Computed values

formula & space group & theory & highest magnetic moment on any atom [μB] & magnetisation μ_0M [T] & energy gain of the FM state over the most stable alternative spin configuration [meV per magnetic atom] \\
\hline
GeIrO4 & P2_1/c, monoclinic & r2SCAN & 0.30 & 0.00 & -23 \\